At the PET-OMat-S (machine-learned potential) level, tetragonal Cd7STe6 [I-4m2] shows a shear modulus (Hill average) of 14.18 GPa, a Young's modulus (Hill average) of 37.64 GPa, an elastic constant C11 of 59.28 GPa, an elastic constant C12 of 19.27 GPa, an elastic constant C13 of 30.59 GPa and an elastic constant C33 of 47.70 GPa.
According to PET-OMat-S (machine-learned potential), AlAs [Pa-3] has a shear modulus (Hill average) of 37.02 GPa, a Young's modulus (Hill average) of 93.13 GPa, an elastic constant C11 of 113.1 GPa, an elastic constant C12 of 39.62 GPa, an elastic constant C44 of 37.21 GPa and a Poisson's ratio (Hill average) of 0.258. Experiment gives AlAs (F-43m) a shear modulus of 42.4 GPa, a Young's modulus of 116 GPa and a Poisson's ratio of 0.27.
At the PET-OMat-S (machine-learned potential) level, rhombohedral Bi2GeSe4 [R-3m] shows a shear modulus (Hill average) of 10.89 GPa, a Young's modulus (Hill average) of 29.78 GPa, an elastic constant C11 of 64.85 GPa, an elastic constant C12 of 33.43 GPa, an elastic constant C13 of 28.98 GPa and an elastic constant C33 of 38.41 GPa.
At the PET-OMat-S (machine-learned potential) level, rhombohedral Cr2HfN5Ti2 [R-3m] (remark: not the ground state) shows a shear modulus (Hill average) of 144.9 GPa, a Young's modulus (Hill average) of 358.2 GPa, an elastic constant C11 of 450.6 GPa, an elastic constant C12 of 145.3 GPa, an elastic constant C13 of 135.1 GPa and an elastic constant C33 of 328.6 GPa.
At the SevenNet-l3i5 (machine-learned potential) level, tetragonal GeSi5V3 [I4mm] shows a shear modulus (Hill average) of 64.77 GPa, a Young's modulus (Hill average) of 174.2 GPa, an elastic constant C11 of 210.3 GPa, an elastic constant C12 of 175.4 GPa, an elastic constant C13 of 146.5 GPa and an elastic constant C33 of 348.5 GPa.
According to SevenNet-0 (machine-learned potential), Au2Cu7Sn3 [P3m1] has a shear modulus (Hill average) of 14.33 GPa, a Young's modulus (Hill average) of 40.80 GPa, an elastic constant C11 of 130.5 GPa, an elastic constant C12 of 102.3 GPa, an elastic constant C13 of 65.92 GPa and an elastic constant C33 of 98.10 GPa.
At the SevenNet-0 (machine-learned potential) level, trigonal Co8IrPt [P3m1] shows a shear modulus (Hill average) of 69.67 GPa, a Young's modulus (Hill average) of 189.4 GPa, an elastic constant C11 of 369.6 GPa, an elastic constant C12 of 235.0 GPa, an elastic constant C13 of 128.4 GPa and an elastic constant C33 of 326.3 GPa.
According to SevenNet-0 (machine-learned potential), hexagonal Mg2MoN4W [P-6m2] has a shear modulus (Hill average) of 74.79 GPa, a Young's modulus (Hill average) of 205.3 GPa, an elastic constant C11 of 393.5 GPa, an elastic constant C12 of 232.3 GPa, an elastic constant C13 of 180.8 GPa and an elastic constant C33 of 437.4 GPa.
At the GGA-PBEsol level, rhombohedral AsLaO3 [R3m] shows a shear modulus (Hill average) of 12.49 GPa, a Young's modulus (Hill average) of 34.70 GPa, an elastic constant C11 of 124.7 GPa, an elastic constant C12 of 93.82 GPa and an elastic constant C13 of 42.71 GPa.
According to r²SCAN, hexagonal MgSe2Zr [P63/mmc] has a shear modulus (Hill average) of 55.47 GPa, a Young's modulus (Hill average) of 138.3 GPa, an elastic constant C11 of 150.7 GPa, an elastic constant C12 of 47.85 GPa and an elastic constant C13 of 63.45 GPa.
At the EAM (force field) level, orthorhombic Fe3Pd3Pt2 [Pmmm] shows a shear modulus (Hill average) of 61.98 GPa, a Young's modulus (Hill average) of 169.3 GPa, a Poisson's ratio (Hill average) of 0.366, a longitudinal speed of sound in a polycrystal of 4.646 km/s, a transverse speed of sound in a polycrystal of 2.135 km/s and an elastic Debye temperature of 301.6 K.
According to EAM (force field), orthorhombic Co2Ni3Pd2 [Imm2] has a shear modulus (Hill average) of 53.63 GPa, a Young's modulus (Hill average) of 144.7 GPa, a Poisson's ratio (Hill average) of 0.349, a longitudinal speed of sound in a polycrystal of 4.857 km/s, a transverse speed of sound in a polycrystal of 2.341 km/s and an elastic Debye temperature of 339.5 K.